At the r2SCAN level, the (010) surface of Y7Pt2Se2 (Imm2) (15.1 Å film) shows a DOS near E_F (about ±0.2 eV) of 0.913 states/eV per atom.
According to r2SCAN+rVV10, the (101) face of tetragonal CrCuAl (P4/nmm) (8.3 Å thick) has a specific surface energy of 2.7 J/m2.
At the rVV10 level, Si replacing Ga (site 3 of 8) in triclinic Ga₈Te₄Se₃S (P1) (1/16 substitution) shows a lattice parameter a of 4.023 angstrom, a length of lattice vector b of 6.891 angstrom, a lattice parameter c of 16.93 angstrom, an average bond length at the dopant site (4 nearest neighbors) of 2.433 angstrom and a change in cell volume per atom of 0.301 %.
According to r2SCAN, S substituting for N in TiWN (I41md) (1 in 10) has an energy of substitution of 2.9 eV.
At the optB86b-vdW level, Zn replacing Pt (site 3 of 4) in tetragonal MoPt₉In₂ (P4/mmm) (1/18 substitution) (remark: doubtful: it includes the strain energy of another functional's geometry) shows an energy of substitution of 0.0 eV.
At the r2SCAN level, a neutral missing N atom (site 2 of 7) in monoclinic Ga₄Al₄N₇As (Cm) (pure-element reservoirs, 32-atom supercell) shows a formation energy of 3.5 eV.
At the r2SCAN level, a neutral H interstitial in LuFe2 (P63/mmc) (36-atom cell) shows a DOS near E_F (about ±0.4 eV) of 0.780 states/eV per atom, a spin polarization near the Fermi level of -42.21 %, a total magnetization of the cell of 42.02 μB and a max. atomic spin moment m_s of 2.301 μB.
According to PBEsol, the (001) face of tetragonal FeCu₈ (I4/mmm) (3.5 Å thick) (remark: not the ground state) has a spin polarization near the Fermi level of -59.31 % and a max. atomic spin moment m_s of 2.930 μB.
According to optPBE-vdW, the (11-20) surface of Cs3GaF6 (R-3) (13.4 Å film) has a theoretical minimum vertical band gap of 4.735 eV.
At the PBEsol+D3(BJ) level, As replacing P (site 2 of 2) in monoclinic Ga₃Al₂P₃Sb₂ (Cm) (1/9 substitution) (remark: doubtful: it includes the strain energy of another functional's geometry) shows an energy of substitution of 0.1 eV.
According to HSEsol, the (001) surface of Cs4RuO4 (I4/m) (8.8 Å film) (remark: not the ground state) has a max. atomic spin moment m_s of 1.189 μB.
At the PBEsol level, tetragonal Pt₄NiPd₅Cu₂ (I4/mmm) shows a DOS near E_F (about ±0.4 eV) of 1.272 states/eV per atom, a spin polarization near the Fermi level of -14.40 %, a Hill shear modulus of 75.89 GPa, a Hill-averaged Young's modulus of 204.6 GPa, a Γ-point frequency of the computational cell's topmost phonon branch of 238.4 cm^-1 and a max. atomic spin moment m_s of 0.825 μB.